With PBEsol, we obtain for a substitutional lead impurity at the tin site (PbSn) (11-fold site) in Pd2Sn in P-62m (with 11.1% lead) (remark: doubtful) a density of states N(E) averaged over approximately E_F ± 0.4 eV of 0.309 states/eV per atom.